Computed values

BaSr$_2$PbCl$_8$ in Pmmm, No. 47 / r2SCAN+rVV10 shifted to the HSE06 gap / direct absorption edge (α = 1 μm⁻¹): 5.45 eV / computed absorption onset energy minus bandgap: 0.02 eV / direct absorption edge (α = 10 μm⁻¹): 5.90 eV / direct absorption coefficient at 589 nm: 0.00 per μm / theoretical maximum power conversion efficiency of a 0.5 μm thick solar cell from direct absorption: 0.0 %